{"formula": "HfZr3N2 (0001) surface", "sg": "P-3m1, no. 164", "xc": "DFT-r2SCAN", "workfunction [eV]": 4.36}
{"formula": "Ag2CuSbO4", "sg": "P1", "xc": "self-consistent phonons (a learned potential corrected by r2SCAN, on DFT's structure as the potential relaxed it when warm)", "vibrational free energy at room temperature from SCPH with an r2SCAN-corrected potential [meV atom⁻¹]": -7.2, "SCPH volume V at room temperature with an interatomic potential corrected to the r2SCAN level [A^3/atom]": 14.78, "SCPH anharmonicity parameter σ at room temperature with an interatomic potential corrected to the r2SCAN level": 0.308}
{"formula": "Ca4Cu", "sg": "C2/m, no. 12", "xc": "DFT-r2SCAN", "theoretical band gap [eV]": 0.00}
{"formula": "BaLaBi", "sg": "I4/mmm, no. 139", "xc": "DFT-r2SCAN", "second-largest principal plasma energy ħω_p as a fraction of the largest": 1, "solar absorption efficiency of a flat surface [%]": 60, "light transmittance τv of a layer of thickness 10 nm under daylight illumination [%]": 38, "LSPR quality factor −ε′/ε″ (λ = 633 nm)": 0.00, "reflectance R at λ = 633 nm [%]": 33, "polarization-dependent reflectance difference (633 nm) [points]": 10}
{"formula": "bismite (bismuth(III) oxide)", "case": "temperature: 300, grain: 20", "xc": "Boltzmann equation in PET-MAD, on a structure that the potential relaxed and DFT didn't", "mean phonon thermal conductivity κph at room temperature and 20 nm grain size from the Boltzmann transport equation with a machine-learned interatomic potential [W m-1 K-1]": 1.20}
{"formula": "ZnTi2VN2", "sg": "P6_3/mmc, no. 194", "xc": "phonons alone in PBEsol, at 300 K", "electronic mean free path ℓ at room temperature [nm]": 1.9}
{"formula": "ZnBeSe2", "sg": "I-42d", "xc": "an optimally tuned hybrid with spin-orbit coupling", "theoretical band gap [eV]": 4.05}
{"formula": "ZrSn2Se4 (100) surface", "sg": "Pbam, no. 55", "xc": "r2SCAN+rVV10", "specific surface energy [J m-2]": 0.21}
{"formula": "Zn8TeSe7", "sg": "F-43m", "case": "gap: G0W0, wavelength: 1550, height: 310", "xc": "r2SCAN with the gap of G0W0@r2SCAN, with independent particles", "maximum principal index of refraction at λ = 1550 nm": 2.48}
{"formula": "Sc6N5", "sg": "C2/m, no. 12", "xc": "phonons alone in r2SCAN, at 300 K", "conduction-electron mean free path at room temperature calculated with r2SCAN plus any correction for spin-orbit interaction [nm]": 14.7, "electron-phonon resistivity ρe-ph at room temperature [micro-ohm cm]": 18.74}
{"formula": "Cr4SnS8", "sg": "F-43m", "case": "temperature: 300, mass of: Sn, mass: 28.1", "xc": "Boltzmann equation in r2SCAN, with Sn's mass set to 28.1", "remark": "without scattering by spins", "κl,avg (300 K, BTE, r2SCAN, mass of one element modified) [W m-1 K-1]": 14.36, "lattice thermal conductivity along the most conductive direction at room temperature (BTE, r2SCAN, atomic mass of one element changed) [W m-1 K-1]": 14.36, "lattice thermal conductivity along the least conductive direction at room temperature (BTE, r2SCAN, one element's atomic mass modified) [W m-1 K-1]": 14.36, "r2SCAN-BTE phonon thermal conductivity anisotropy factor (highest/lowest direction) at room temperature after changing the atomic mass of one element": 1.00, "direction-averaged κL at room temperature without isotope scattering (r2SCAN phonon BTE, modified atomic mass for one element) [W m-1 K-1]": 14.54, "κph,a (300 K, r2SCAN BTE, modified mass for one atomic species) [W m-1 K-1]": 14.36}
{"formula": "Al6IrO12", "sg": "R-3, no. 148", "xc": "Boltzmann equation in r2SCAN", "r2SCAN BTE coherent share of κ_lat at room temperature [%]": 9.80, "mean relative phonon linewidth at room temperature (r2SCAN) [%]": 1.8}